orthorhombic AlGaNaAsTe$_2$ (Pmm2) was studied in r2SCAN+rVV10, where its V/N equals 27.4 A^3/atom.
The (110) surface of cubic CaCu$_3$O$_4$ (calcium copper oxide) (Pm$\bar{3}$n) was studied in r2SCAN+U, where its surface energy σ equals 1.39 J/m².